Simulation summary

DFT (PBEsol) run on zirconium titanate (space group Cmmm), +3% [100]/[010] shear strain finished: ΔE vs. the undeformed cell = 1.323 meV atom⁻¹, τ_shear = 1.235 GPa
DFT-LDA run on ScTlF4 (space group P4/mmm), +2% strain applied along the [001] axis finished: ΔE vs. the undeformed cell = 1.318 meV atom⁻¹, uniaxial normal stress (compression negative) = 1.700 GPa
DFT-LDA run on tetragonal perovskite potassium metaniobate, under biaxial strain of +0.75% in the (001) plane finished: ΔE vs. the undeformed cell = 1.701 meV atom⁻¹, average in-plane stress (σ_xx + σ_yy)/2 (tensile > 0) = 3.180 GPa
PET-OMAD-S (machine-learned potential) run on Pt2PdCoGe2Si2 (space group I4mm), under biaxial strain of +1.5% in the (001) plane finished: ΔE vs. the undeformed cell = 4.732 meV atom⁻¹, average in-plane stress (σ_xx + σ_yy)/2 (tensile > 0) = 3.485 GPa
PET-OMAD-S (machine-learned potential) run on ditantalum pentoxide (space group Cmmm), uniaxial ε_[010] = +2%, ε_⊥ = 0 finished: ΔE vs. the undeformed cell = 6.202 meV atom⁻¹, uniaxial normal stress (compression negative) = 7.066 GPa
rVV10 run on Ge3Si (space group P-4m2), (100) biaxial strain, ε_∥ = -3%, ε_⊥ = 0 finished: ΔE vs. the undeformed cell = 23.45 meV atom⁻¹, average in-plane stress (σ_xx + σ_yy)/2 (tensile > 0) = -5.733 GPa
MACE-MPA-0+D3(BJ) (machine-learned potential) run on Ga2InAsSb2 (space group Cm), +2.4% strain applied along the [100] axis finished: ΔE vs. the undeformed cell = 3.901 meV atom⁻¹, uniaxial normal stress (compression negative) = 1.811 GPa
rev-vdW-DF2 run on Mo3WS6Te2 (space group Imm2), under biaxial strain of -1.5% in the (010) plane finished: ΔE vs. the undeformed cell = 7.002 meV atom⁻¹, average in-plane stress (σ_xx + σ_yy)/2 (tensile > 0) = -3.642 GPa
MACE-MPA-0 (machine-learned potential) run on Zr2VWSe8, sheet, +3.6% biaxial strain in its plane (remark: not the ground state) finished: ΔE vs. the undeformed cell = 19.40 meV atom⁻¹, mean in-plane stress (σ_xx + σ_yy)/2 (negative in compression) = 2.057 N/m
DFT-LDA run on NiPtGeSi (space group Pmn2_1), +0.75% [100]/[010] shear strain (remark: doubtful: it includes the strain energy of another functional's geometry) finished: ΔE vs. the undeformed cell = 0.172 meV atom⁻¹
MACE-MPA-0 (machine-learned potential) run on AlGa5N6 (space group P3m1), (0001) biaxial strain, ε_∥ = +2.4%, ε_⊥ = 0 finished: ΔE vs. the undeformed cell = 16.73 meV atom⁻¹, average in-plane stress (σ_xx + σ_yy)/2 (tensile > 0) = 9.296 GPa
PET-OMat-S (machine-learned potential) run on Al3PAs2 (space group Cmc2_1), +1.5% strain applied along the [010] axis finished: ΔE vs. the undeformed cell = 1.713 meV atom⁻¹, uniaxial normal stress (compression negative) = 1.643 GPa
PET-OMat-S (machine-learned potential) run on VScC2 (space group R-3m), under biaxial strain of -2.4% in the (10-10) plane finished: ΔE vs. the undeformed cell = 18.03 meV atom⁻¹, average in-plane stress (σ_xx + σ_yy)/2 (tensile > 0) = -11.60 GPa
DFT-LDA run on RbF (space group Fm-3m), -1% uniaxial strain along [110] finished: ΔE vs. the undeformed cell = 0.267 meV atom⁻¹, uniaxial normal stress (compression negative) = -0.335 GPa
MACE-MPA-0 (machine-learned potential) run on Zn3PBi (space group Pmm2), under biaxial strain of +2.4% in the (001) plane finished: ΔE vs. the undeformed cell = 2.917 meV atom⁻¹, average in-plane stress (σ_xx + σ_yy)/2 (tensile > 0) = 0.812 GPa
PET-OMAD-S (machine-learned potential) run on LiGaS2 (space group P21), +1.2% uniaxial strain along [100] finished: ΔE vs. the undeformed cell = 0.515 meV atom⁻¹, uniaxial normal stress (compression negative) = 0.686 GPa
GFN1-xTB (tight binding) run on platinum(IV) selenide, 2D sheet, biaxial strain ε_∥ = -1% finished: ΔE vs. the undeformed cell = 1.745 meV atom⁻¹, mean in-plane stress (σ_xx + σ_yy)/2 (negative in compression) = -0.708 N/m
PBE+D4 run on wurtzite aluminium antimonide, (0001) biaxial strain, ε_∥ = +2.4%, ε_⊥ = 0 finished: ΔE vs. the undeformed cell = 13.37 meV atom⁻¹, average in-plane stress (σ_xx + σ_yy)/2 (tensile > 0) = 2.893 GPa
MACE-MPA-0+D3(BJ) (machine-learned potential) run on zinc-blende GaN (space group F-43m), +2.25% uniaxial strain along [111] finished: ΔE vs. the undeformed cell = 6.190 meV atom⁻¹, uniaxial normal stress (compression negative) = 7.780 GPa
PET-OMat-S (machine-learned potential) run on HfZr3O8 (space group I-42m), -1.5% biaxial strain in the (110) plane finished: ΔE vs. the undeformed cell = 4.565 meV atom⁻¹, average in-plane stress (σ_xx + σ_yy)/2 (tensile > 0) = -4.337 GPa
PW91 run on AlBN2 (space group P3m1), under biaxial strain of +3% in the (0001) plane finished: ΔE vs. the undeformed cell = 23.79 meV atom⁻¹, average in-plane stress (σ_xx + σ_yy)/2 (tensile > 0) = 14.31 GPa
PET-OMAD-S (machine-learned potential) run on Mo3W2 (space group C2/m), uniaxial ε_[001] = +2%, ε_⊥ = 0 finished: ΔE vs. the undeformed cell = 7.448 meV atom⁻¹, uniaxial normal stress (compression negative) = 7.430 GPa
MACE-MPA-0+D3(BJ) (machine-learned potential) run on YLuAl2O6 (space group P-3m1), +2.4% uniaxial strain along [0001] finished: ΔE vs. the undeformed cell = 3.421 meV atom⁻¹, uniaxial normal stress (compression negative) = 4.014 GPa
PBE+D3(BJ) run on W3NbS5Se3 (space group Pm), under biaxial strain of +2.25% in the (001) plane finished: ΔE vs. the undeformed cell = 13.76 meV atom⁻¹, average in-plane stress (σ_xx + σ_yy)/2 (tensile > 0) = 5.269 GPa